Calculated properties

Within r2SCANh, Ta3Li3OS2F12 [P4/n, #85] is found to have an atomic volume of 15.8 Å3/atom.
In4ZnMgGe2N8 [Pc, #7] was studied in r2SCANh, where its E_f equals -0.31 eV per atom.
AgGeSbSe3 [P31] was studied in r2SCAN, where its net magnetization equals 0.00 μB/atom.
Within r2SCAN, the HfMgTeO6(11-21) surface [P312, #149] is found to have a γ_surf of 1.68 J/m^2.